Crystal  Symmetry  System  Functional  Remark  Result
IrCl(CO)3 adsorbed on Si-terminated IrSi(011) (b < a < c) precovered with 7.6 I nm⁻²  -  in-plane cell area 1.57 nm²  RPBE//rev-vdW-DF2  the same calculation in rev-vdW-DF2 missed its lab check on clean surfaces; an adsorbed state may be short-lived; it may split as it lands; it binds differently on the clean surface  change in adsorption energy from the clean surface (positive if weaker) 1.88 eV
a shorted capacitor of polar (Pca21) Hf0.5Zr0.5O2 (001) between W(110) electrodes  -  8 cation planes thick, ordered alloy, bcc W strained to fit the film, abrupt single-domain model, polarization counted from cubic fluorite, with Mo in place of the metal of the electrode's first plane at its top interface, polarized away from the top interface  PBEsol on r2SCAN+rVV10 geometries  not checked against measurements  out-of-plane electric field in the film (negative if it opposes the polarization) 2.2 MV/cm
C  Fd-3m  Mo on C's site, in its lowest form at each charge  HSE06  -  isotropic principal value of the elastic dipole (positive if it expands the crystal) (charge 0) 41.3 eV
CHOH adsorbed on Rh(211) precovered with 1.7 (EtCp) per nm²  -  1.78 nm² cell  rev-vdW-DF2  this method missed its lab check on clean surfaces  formation energy (against CH4(g), H2O(g) and H2(g)) 0.68 eV
the reaction 2 Cu(P(CH3)3)(acac)(g) → Cu(s) + Cu(acac)2(g) + 2 P(CH3)3(g)  -  acac: acetylacetonate  r2SCAN+rVV10//rev-vdW-DF2  this method missed its lab check, putting depositions too far uphill  electronic reaction energy 0.28 eV; reaction free energy with each gas at 1 bar (200 °C) -0.33 eV; reaction free energy with each gas at 1 bar (300 °C) -0.44 eV; reaction free energy with each gas at 1 bar (400 °C) -0.55 eV
gaseous YCl3(PMe3)  -  name: trichloro(trimethylphosphine)yttrium  ωB97M-V//ωB97X-D3(BJ)  -  change in the cation's energy on relaxing from the neutral's geometry -1.44 eV
Ni(CH2CHCH2)2(ads) → Ni(CH2CHCH2)(CH2CHCH)(ads) + H(ads) on Al-terminated NiAl(100)  -  -  r2SCAN+rVV10//rev-vdW-DF2  the same calculation in rev-vdW-DF2 missed its lab check  activation barrier from the adsorbed reactant 0.74 eV; energy of the transition state relative to the gas-phase reactant -3.24 eV
hydroxylated monoclinic HfO2(-111) surface (2.3 terminal OH/nm², 2.3 bridging OH/nm²)  -  W atom (in Cl5W; bonded to 5 Cl, and to O of the surface) of reacted WCl6 (split into Cl5W (on Hf and O) and Cl (on Hf)), coverage 0.76 × 10¹⁴ cm⁻²  r2SCAN on r2SCAN+rVV10 geometries  other products may be lower; less sure, as electrons probably drifted into a level that the hole pulls down  Bader charge of W (with the core hole, counting its charge) 2.24 e; adsorbate's gain of Bader electrons with the core hole (which overstates the charge transfer) 0.49
bare RuAl(110) surface  -  ordered monolayer of the carboxylic acid C7H5F9O2 (R-COOH → RCOO* + ½ H2, R = 1H,1H,2H,2H-perfluorohexyl), 3.19 molecules per square nanometre, with 2 in the computational cell  optB88-vdW on rev-vdW-DF2 geometries  not checked against measurements; r2SCAN+rVV10's magnetism here may be an artefact  reaction energy per molecule (from the uncoated surface and the gas, negative if favourable) -2.01 eV
Si-N bond scission by aqueous HF in Si(OH)3-NH2 (a model cluster for Si3N4)  -  microsolvated by 4 extra waters, 1 mol/L etchant, associative route  PBE0-D3(BJ)/SMD//B3LYP-D4  this method missed its lab check; the change with temperature is unreliable; ωB97M-V's Si-N barriers are far below those from measured etch rates  log10 of the Eyring rate per bond in s⁻¹ (80 °C, 1 mol/L of etchant) 9.4
reaction Al(N(CH3)2)2(CH3)* → Al(N(CH3)2)(CH3)* + N(CH3)2* on Al-terminated Al3Ti(110) precovered with 8.6 C per nm²  -  in-plane cell area 1.4 nm²  optB88-vdW//rev-vdW-DF2  the same calculation in rev-vdW-DF2 missed its lab check on clean surfaces' barriers; the layer has a lower arrangement that the search missed; the surface itself rearranges; counts from the reactant's rearranged layer; may include a further rebuilding of the surface; it binds differently on the clean surface  energy of the transition state less that on the clean surface, both relative to the gas -2.31 eV
surface reaction NHN_ads → N2_ads + H_ads on single-crystal Pt(111)  -  -  RPBE//rev-vdW-DF2  not checked against measurements  reaction energy (each species adsorbed separately) -1.13 eV
H-adsorbed β-Si3N4(10-10) (1.5 atoms/nm² added to the pristine surface)  -  surface area of 1.32 nm² per cell  r2SCAN+rVV10  -  number of broken back bonds in the cell 0
ordered In0.5Ga0.5As  -  struck As lattice atom, CuAu-ordered zinc blende, struck atom bonded to 2 Ga and 2 In, 144-atom supercell at 0 K, kick about 3° off [1-1-1] and 66° off the nearest bond, aimed 2.3 Å wide of the As atom 3.7 Å ahead, single trajectory following a 10.9 eV recoil  r2SCAN molecular dynamics  -  kinetic energy of the struck atom (at 61.61 fs) 3.61 eV; kinetic energy of the struck atom (at 94.03 fs) 1.36 eV; kinetic energy of the struck atom (at 135.67 fs) 0.53 eV; kinetic energy of the struck atom (at 203.17 fs) 0.24 eV; kinetic energy of the struck atom (at 300.67 fs) 0.24 eV; kinetic energy of the struck atom (at 450.67 fs) 0.07 eV
a-In-Zn-O (cation ratio In:Zn = 2:1)  -  O atom (neighbours In at 2.05 Å (which has 6 O), In at 2.09 Å (5 O), In at 2.13 Å (6 O), In at 2.45 Å (6 O)), pristine, quenched model 3, 1 eV broadening, energies calibrated against the measured ZnO peak  r2SCAN with a full core hole  such values missed their lab check; a learned potential made the glass  onset of the O K-edge absorption (where the cross-section reaches 0.25 Mb) 531.72 eV; centroid of the O K-edge absorption (over 528 to 548 eV) 538.51 eV; peak energy of the O K-edge absorption (1st of 4 peaks) 533.6 eV; peak energy of the O K-edge absorption (2nd of 4 peaks) 537.3 eV; peak energy of the O K-edge absorption (3rd of 4 peaks) 539.2 eV; peak energy of the O K-edge absorption (4th of 4 peaks) 544.0 eV
parallel bilayer of CaI2 in AbC CaB stacking  -  sites labeled bottom to top, uppercase for anions and lowercase for cations  r2SCAN+rVV10  not checked against measurements  energy relative to AbC AbC stacking 70.21 meV per unit cell; interlayer spacing between the facing atomic planes 4.247 Å
N vacancy with added H near the interface of Si3N4 on the polar faces of GaN  -  3.9 Å into the GaN from its (0001) gallium-face interface with Si3N4 (interface 1)  HSE06  one site in one model; a metastable level; this method missed its lab check  transition level above valence band of GaN (+1/0) 1.80 eV
F on O's site in amorphous Ga-Zn oxide (Ga:Zn = 1:1)  -  at an O site originally bonded to Ga at 1.84 Å, Ga at 1.89 Å, Zn at 1.91 Å  HSE06  a learned potential made the glass; not checked against measurements; one site in one model; includes a lasting rearrangement of the glass  Fermi level, counted upwards from the conduction band minimum, at which the ion takes two electrons and parts into a neutral O vacancy and a distant ion (charge +1) 0.03 eV
SrTiO3(001) (tetragonal, SrO-terminated), bare before adsorption of 7.4 HCl per nm²  -  surface area of 1.21 nm² per cell  rev-vdW-DF2//r2SCAN+rVV10  a rebuilt layer, which a real surface needn't reach  shift of the vacuum level from the unmodified surface (against the potential deep in the slab) 2.77 eV
thermal ALD of TiSi2 by sequential TiF4, then Si2Cl6, then H2 exposures on Si/Ti-terminated C54-type TiSi2(131) (axes ordered a < b < c)  -  doses: 10 Pa for 2 s then 100 Pa for 10 s then 100 Pa for 10 s, with 5 s purges  a mean-field microkinetic model on RPBE//rev-vdW-DF2 (worse than guessing on published processes)  this model missed its lab check; some by-products' volatility is assumed; no growth of TiSi2; that may be false, as this functional puts deposition too far uphill  net Si growth per cycle (100 °C) 0.00 atoms/nm²; net Ti growth per cycle (100 °C) 0.00 atoms/nm²; net Si growth per cycle (200 °C) 0.00 atoms/nm²; net Ti growth per cycle (200 °C) 0.00 atoms/nm²; net Si growth per cycle (300 °C) -0.021 atoms/nm²; net Ti growth per cycle (300 °C) 0.00 atoms/nm²
thermal ALD of Ni on Ni(111) from NiCp2, then N2H4  -  doses: 10 Pa for 2 s then 100 Pa for 10 s, with 5 s purges  a mean-field microkinetic model on RPBE//rev-vdW-DF2 (worse than guessing on published processes)  this model missed its lab check; the model has no sink for the precursor's carbon, so any that stays limits growth; saturation is unsure, as dense layers rebuild the surface; no growth of Ni; that may be false, as this functional puts deposition too far uphill  net Ni growth per cycle (100 °C) 0.00 atoms/nm²; net Ni growth per cycle (200 °C) 0.00 atoms/nm²; net Ni growth per cycle (300 °C) 0.00 atoms/nm²; net Ni growth per cycle (400 °C) 0.00 atoms/nm²
bixbyite In2O3  Ia-3  Hf on In's site next to Zn on In's site, charge +1, spin 1/2, on the In site with 6 O at a mean 2.19 Å and the In site with 6 O at a mean 2.19 Å, about C1 symmetry, nucleus: In with 6 O at 2.16 to 2.24 Å, 2.24 Å from the atom with the most spin  DD-PBE0 on HSE06 geometries  a lower, rearranged state exists; the isotropic part lacks core polarization  isotropic ¹¹⁵In hyperfine coupling a -71.3 MHz; axial ¹¹⁵In hyperfine coupling b (A∥ = a + 2b) -0.84 MHz
clean (010) face of orthorhombic NiSi (Pnma, shortest axis b)  -  C atom (bonded to 2 H, N and C; one of 6 alike) of intact adsorbed Ta(NtBu)(NEt2)3, coverage 0.44 × 10¹⁴ cm⁻²  r2SCAN ΔSCF on r2SCAN+rVV10 geometries  not checked against measurements; the thin slab distorts; the surface is metastable, as it has a lower form  core-level C 1s binding-energy shift (relative to C bonded to 2 H, N and C in gaseous Ta(NtBu)(NEt2)3, a mean over 6 such atoms, after adding the adsorbate-free surface's work function) 0.17 eV; initial-state part of the C 1s shift (relative to C bonded to 2 H, N and C in gaseous Ta(NtBu)(NEt2)3, a mean over 6 such atoms, after adding the adsorbate-free surface's work function) 1.37 eV; final-state (screening) part of the C 1s shift (relative to C bonded to 2 H, N and C in gaseous Ta(NtBu)(NEt2)3, a mean over 6 such atoms, after adding the adsorbate-free surface's work function) -1.20 eV
2H-MoS2 (P63/mmc) with C on 2.08% of the S sites (7.7×10²⁰ cm⁻³)  -  bulk layered crystal, periodic array of neutral dopants, at the undoped r2SCAN+rVV10 lattice, no spin-orbit coupling  TASK on r2SCAN+rVV10 geometries  not checked against measurements  shift on doping of the lowest level into which the conduction band edge splits 0.041 eV; spectral weight of the lowest level into which the conduction band edge splits 81 %; shift on doping of the second-lowest level into which the conduction band edge splits 0.273 eV; spectral weight of the second-lowest level into which the conduction band edge splits 8 %